First-principles data

RPBE at r²SCAN's lattice run on monoclinic ZrO2 (P21/c), Ga on Zr's site next to N on O's site, charge +4, at a 3-fold site of O, C1 symmetry, local vibrational mode: the 2nd highest of 3, mainly a stretch of O-N (remark: its lab check passed, but had no case like this; the structure may be metastable in r2SCAN) finished: harm. freq. = 1276 cm^-1